DFT results

Ba2AuCuP2 (barium gold copper phosphide) (#187) by DFT-HSE06 => K_0 62 GPa
LuGaB2O6 (R-3) by DFT-r2SCAN => K_0 184 GPa